r²SCAN-D4//ωB97X-D3(BJ) gives ion-pair dissociation of gaseous Ag(N2) into Ag⁻ and N2⁺ by electron impact (remark: not checked against measurements) a 0 K thermochemical limit for the reaction of 14.36 eV.

ωB97M-V//ωB97X-D3(BJ) predicts that the gas-phase ion-pair formation e⁻ + SnHCl → SnCl⁺ + H⁻ + e⁻ (remark: not checked against measurements) has a 0 K thermochemical limit for the reaction of 8.90 eV.

PBE0-D3(BJ)//ωB97X-D3(BJ) predicts that the gas-phase dissociative ionization e⁻ + InMe → In⁺ + CH3 + 2 e⁻ (remark: not checked against measurements) has a 0 K thermochemical limit for the reaction of 7.97 eV.

PBE0-D3(BJ)//ωB97X-D3(BJ) predicts that O atom loss on electron ionization of gas-phase ClNO2 (giving the loosely bound complex ClNO⁺ and 2e⁻) (remark: not checked against measurements) has a 0 K thermochemical limit for the reaction of 13.90 eV.

PBE0-D3(BJ)//ωB97X-D3(BJ) gives the gas-phase dissociative electron attachment e⁻ + TiH3 → TiH2 + H⁻ (remark: not checked against measurements) a 0 K thermochemical limit for the reaction of 1.83 eV.

ωB97M-V//ωB97X-D3(BJ) gives the O⁻ + TeF2⁺ ion-pair channel of gas-phase TeOF2 under electron impact (remark: not checked against measurements) a 0 K thermochemical limit for the reaction of 11.98 eV.

PBE0-D3(BJ)//ωB97X-D3(BJ) predicts that the gas-phase ion-pair formation e⁻ + GeMeI3 → GeI3⁻ + CH3⁺ + e⁻ (remark: not checked against measurements) has a 0 K thermochemical limit for the reaction of 9.19 eV.

ωB97M-V//ωB97X-D3(BJ) gives the gas-phase dissociative ionization e⁻ + InMe2(OSiMe3) → InMe2 + OSiMe3⁺ (rearranged) + 2 e⁻ (remark: not checked against measurements) a 0 K thermochemical limit for the reaction of 10.16 eV.

ωB97M-V//ωB97X-D3(BJ) predicts that the gas-phase dissociative electron attachment e⁻ + WS → W + S⁻ (remark: not checked against measurements; includes a large, rough spin-orbit shift; a ground state's spin is unsure) has a 0 K thermochemical limit for the reaction of 2.97 eV.

CCSD(T)//ωB97X-D3(BJ) gives the gas-phase dissociative ionization e⁻ + Si(CF3)Cl3 → SiCl3 + CF3⁺ + 2 e⁻ (remark: not checked against measurements) a 0 K thermochemical limit for the reaction of 12.71 eV.

ωB97M-V//ωB97X-D3(BJ) predicts that the gas-phase dissociative electron attachment e⁻ + BH3(NMe3) → BH2(NMe3) + H⁻ (remark: not checked against measurements) has a 0 K thermochemical limit for the reaction of 3.63 eV.

ωB97M-V//ωB97X-D3(BJ) predicts that the gas-phase dissociative ionization e⁻ + SnCl3(OMe) → SnCl3⁺ + OCH3 + 2 e⁻ (remark: not checked against measurements) has a 0 K thermochemical limit for the reaction of 11.68 eV.